Calculated properties

Within r2SCAN meta-GGA, Pu2P3N7 in P21212, #18 is found to have a B/G ratio of 1.71, a vl of 6.52 km s⁻¹, a transverse sound velocity of 3.74 km s⁻¹, a mean sound speed of 4.15 km s⁻¹, a Debye temp. of 540 K and a minimum lattice contribution to the thermal conductivity of 1.5 W m⁻¹ K⁻¹.
Ca2AlNbO6 in I4/m, #87 was studied in r2SCAN meta-GGA, where its mean Bader charge on calcium atoms equals 1.62 e, its mean Bader charge on aluminum atoms equals 2.60 e, its mean Bader charge on niobium atoms equals 2.85 e and its mean Bader charge on oxygen atoms equals -1.45 e.
Within r2SCAN meta-GGA, Cd2(SO4)(OH)2 in P21/c, #14 is found to have a conduction-band effective mass of 0.43 m₀.
HgTl2Te in R-3m, #166 was studied in r²SCAN+rVV10, where its electron effective mass for density of states calculations equals 0.52 m₀, its conduction band effective density of states Nc at room temperature equals 9.4e+18 per cm³, its energy difference between the first and second conduction bands equals 0.25 eV, its effective hole mass equals 0.21 m₀, its hole density-of-states effective mass equals 0.23 m₀ and its NV (300 K) equals 2.7e+18 per cm³.